HfS2 (space group P-3m1, #164), (10-10) surface, 1T polytype, 15.7 Å slab relaxed in a 1×1 surface cell, cleaved between atomic planes 1.05 Å apart, S-terminated on both sides; r²SCAN+rVV10 (remark: may depend on the slab's thickness; may be a surface state); ionization potential (IP) of the highest occupied state: 6.81 eV